Task: estimate the r2SCAN meta-GGA result for BaCaGeO4 (P21/m).
Answer: E(VB) − E(VB−1) 0.23 eV

Q: What does r2SCAN+U give for Cu2FeSbO6 (P1)?
A: The stiffness matrix element C45 is 3.3 GPa, the stiffness matrix element C46 is 10.7 GPa and the stiffness matrix element C56 is -6.3 GPa.

Q: What does r2SCAN+rVV10 give for K2InI3 (Immm)?
A: The EFG tensor eigenvalue V_zz for K is -0.066 ×10²¹ V/m², the K quadrupolar asymmetry parameter η_Q is 0.86, the absolute value of eQV_zz/h at the potassium nucleus is 0.096 MHz, the highest-frequency K NQR line is 0.054 MHz, the EFG tensor eigenvalue V_zz for In is -0.90 ×10²¹ V/m² and the In quadrupolar asymmetry parameter η_Q is 0.03.

Task: estimate the r2SCAN+rVV10 result for HgPdS2 (C2/c).
Answer: average Bader volume of Hg 25.7 Å3, average Bader volume of Pd 19.6 Å3 and average Bader volume of S 24.9 Å3

Q: What does r2SCAN+rVV10 shifted to the HSE06 gap give for RbKBi2S4 (C2)?
A: The real part of the refractive index for E ∥ b at 589 nm is 2.43, the n (λ = 589 nm, E nearly ⊥ bc) is 2.62 and the refractive index n for 589 nm light polarised at 3° to the c axis is 2.96.

Q: What does r2SCAN meta-GGA give for EuLu2F8 (C2/m)?
A: The minimum lutetium–fluorine bond distance d_min is 2.20 Å and the minimum europium–fluorine bond distance d_min is 2.55 Å.

Task: estimate the r2SCAN meta-GGA result for Zn3TeO6 (C2/c).
Answer: heat of formation -1.47 eV atom⁻¹

Task: estimate the r2SCAN meta-GGA result for ZrTiW (Imma).
Answer: bulk resistivity times mean free path along the axis where the product is largest 15.0 ×10⁻¹⁶ Ω m²

Task: estimate the r2SCAN meta-GGA result for TaNb6Pd (I4/mmm).
Answer: calculated E_gap 0.00 eV

Q: What does r2SCAN meta-GGA give for Mg2Zr2Rh3 (R-3m)?
A: The interband imaginary permittivity ε″ at 3 eV is 10 and the interband imaginary permittivity ε″ at 5 eV is 10.

Q: What does r2SCAN meta-GGA give for Ca3EuZr4O12 (Pm)?
A: The energy separation between the spin-up and spin-down valence band maxima is 4.03 eV and the width of the fully spin-polarized energy window above the CBM is 0.08 eV.

Q: What does r2SCAN meta-GGA give for LuB2C2 (P4/mbm)?
A: The interband imaginary permittivity ε″ at 0.5 eV is 22, the interband imaginary permittivity ε″ at 0.75 eV is 16, the interband imaginary permittivity ε″ at 1 eV is 5.3, the interband imaginary permittivity ε″ at 1.25 eV is 2.5, the interband imaginary permittivity ε″ at 1.5 eV is 1.5 and the interband imaginary permittivity ε″ at 2 eV is 6.0.

Task: estimate the r2SCAN meta-GGA result for La3RuCu (C2/m).
Answer: average QTAIM charge of La 0.94 e, average QTAIM charge of Ru -1.66 e and average QTAIM charge of Cu -1.17 e

Q: What does r2SCAN+rVV10 give for GaSe (P-6m2)?
A: The bulk-to-shear modulus ratio is 1.62, the longitudinal elastic wave velocity (v_l) is 3.40 km s⁻¹, the v_t is 1.98 km s⁻¹, the v_m is 2.19 km s⁻¹, the Debye temperature θ_D is 225 K and the κ_ph,min is 0.48 W/m·K.
In the lab, GaSe (hexagonal, P63/mmc) shows a Debye temperature of 190 K (at 0 K).

Q: What does r2SCAN meta-GGA give for Ag3MgF6 (P21/c)?
A: The calculated lowest direct bandgap is 0.36 eV.

Task: estimate the HSE06 hybrid DFT result for Li4TbDy3Te8 (R-3m) (remark: 4f levels left out).
Answer: calculated E_gap 1.52 eV

Task: estimate the r2SCAN meta-GGA result for Sc4GeSiN (Cmcm).
Answer: spontaneous magnetization 0.064 T and spin polarization at E_F 50 %

Task: estimate the r2SCAN meta-GGA result for Sc3CSb (Cmcm).
Answer: real relative permittivity (n² − k²) at 633 nm 8.1 and dielectric loss factor ε″ at 633 nm wavelength 10

Q: What does HSE06 hybrid DFT give for RbThTe2Cl (P21/m)?
A: The calculated lowest direct bandgap is 2.40 eV, the bandgap calculated with spin–orbit coupling (SOC) is 2.15 eV and the calculated E_g^dir (with SOC) is 2.15 eV.

Q: What does r2SCAN+rVV10 give for BaS3 (Aea2)?
A: The Ba 5p electron count per atom (filled states) is 6.0, the centre of gravity of the occupied Ba 5p states with respect to the top of the valence band is -12.87 eV, the S 3p electron count per atom (filled states) is 4.6 and the centre of gravity of the occupied S 3p states with respect to the top of the valence band is -3.54 eV.

Task: estimate the r2SCAN meta-GGA result for La2Y3Sn4 (P21/c).
Answer: average QTAIM charge of La 1.41 e, average QTAIM charge of Y 1.55 e and average QTAIM charge of Sn -1.86 e

Task: estimate the r2SCAN meta-GGA result for Ir4PtAl5 (P4/mmm).
Answer: interband imaginary permittivity ε″ at 3 eV 9.0 and interband imaginary permittivity ε″ at 5 eV 7.6

Q: What does r2SCAN with spin–orbit coupling give for K2HAsO4·6H2O (Cc)?
A: The valence-band spin-splitting energy is 0.00 meV and the conduction band spin-splitting energy is 0.00 meV.

Task: estimate the r2SCAN meta-GGA result for LiLuW2O8 (P2/c).
Answer: minimum tungsten–oxygen bond distance d_min 1.78 Å, minimum lithium–oxygen bond distance d_min 2.02 Å and minimum lutetium–oxygen bond distance d_min 2.18 Å